{"compound": "rhombohedral CoNi₂Sb₃", "space_group": "R3̄c", "method": "LDA", "calculated density [g/cm^3]": 9.28, "signed distance to the hull of all other phases (positive above) [meV per atom]": -2, "density of states at the Fermi level [per eV per atom]": 0.62}
{"compound": "Zr8C2N3", "space_group": "C2/m", "method": "r2SCAN", "net spin moment [μB/atom]": 0.00}
{"compound": "orthorhombic NiSi₂Y (111) surface", "space_group": "Cmcm", "system": "no spin", "method": "r2SCAN", "γ_surf [J/m²]": 1.57}
{"compound": "ScHf3Zr2CuTe2", "space_group": "P3121", "method": "r²SCAN+rVV10, harmonic", "ω_min at cell-doubling q-points (r2SCAN, negative if imaginary) [1/cm]": 40, "frequency of the top phonon branch at Γ at the r2SCAN level, ignoring LO-TO splitting [1/cm]": 249, "min. optical phonon freq. at Γ (DFT-r2SCAN, neg. if imag.) [1/cm]": 67, "first moment of the normalized r2SCAN phonon density of states [1/cm]": 147, "vibrational zero-point energy at the r²SCAN level [meV per atom]": 27.3, "ratio of the frequencies just above and just below the lowest phonon gap in r2SCAN (1 for a gapless spectrum)": 1}
{"compound": "Ca2HfTaO6", "space_group": "P21/c", "method": "r2SCAN", "formation enthalpy [eV atom⁻¹]": -3.34}
{"compound": "orthorhombic LiMoNbO₆ (010) surface", "space_group": "Pbcn", "method": "r2SCAN", "γ_surf [J/m²]": 0.26}
{"compound": "tetragonal CuHfZr (103) surface", "space_group": "P4/nmm", "method": "r2SCAN", "γ_surf [J/m²]": 1.84}
{"compound": "DyNi4B", "space_group": "P6/mmm", "system": "(20-21) surface, no spin", "method": "r2SCAN", "γ_surf [J/m²]": 2.23}
{"compound": "SrCuO2", "space_group": "Cmcm", "method": "r²SCANh", "mean atomic volume [Å³/atom]": 14.2}
{"compound": "NaSbO2", "space_group": "Pca21", "method": "r²SCAN+rVV10", "formation enthalpy [eV atom⁻¹]": -1.65}
{"compound": "orthorhombic IrOs₂W", "space_group": "Cmcm", "method": "r2SCAN", "58.4 nm reflectivity calculated with time-dependent DFT [%]": 41.8, "30.4 nm reflectivity calculated with time-dependent DFT [%]": 0.97, "1/α at 58.4 nm (TDDFT) [nm]": 3.7, "1/α at 30.4 nm (TDDFT) [nm]": 16.8}
{"compound": "tetragonal O₄PtSn", "space_group": "I4₁md", "system": "temperature: 300", "method": "Boltzmann equation in the hybrid HSE06", "orientation-averaged phonon thermal conductivity at 300 K calculated with the HSE06 hybrid functional [W/(m·K)]": 35.5, "HSE06-BTE phonon thermal conductivity at 300 K, minimised over all directions [W/(m·K)]": 29.27, "HSE06 Boltzmann-transport lattice thermal conductivity anisotropy (highest/lowest direction) at 300 K": 1.64, "HSE06 mean relative line width of the phonon modes at 300 K from the Peierls-Boltzmann equation [%]": 0.51, "κC/(κP + κC) at 300 K (phonon BTE, HSE06) [%]": 1.24}